{"compound": "breaking of the Si-C bond by H2O attack on SiF3-CH3 (a molecular model of low-k organosilicate) in aqueous media", "system": "with 1 more explicit water, in pure H2O, adduct-forming associative path", "method": "r2SCAN-D4/SMD//B3LYP-D4", "remark": "this method missed its lab check", "ΔGIM relative to the sum of the isolated reactants (adduct intermediate, T = 25 °C) [kJ mol⁻¹]": 29.3, "Gibbs free energy of TS2 (Si–C bond cleavage with 2 H transfers) relative to the separated reactants at 25 °C [kJ mol⁻¹]": 144.0}
{"compound": "aqueous-phase scission of the yttrium–oxygen bond in Y(OH)2(H2O)-OY(OH)2(H2O) (a molecular model for Y2O3) by HCl", "system": "3 more waters included explicitly, 1 mol dm⁻³ etchant with its components already associated, metal first takes up the new ligand", "method": "ωB97M-V/SMD//B3LYP-D4", "remark": "this method missed its lab check; includes the metal's uptake of water; the metal may hold too few waters; forms with a further bridge, which can be much lower, were left out", "ΔG of the intermediate vs. separated reactants (bond intact, new ligand other than H2O on the metal, 25 °C) [kJ mol⁻¹]": -148.6, "G_rel of the product complex (25 °C, reference: infinitely separated reactants) [kJ mol⁻¹]": -114.0}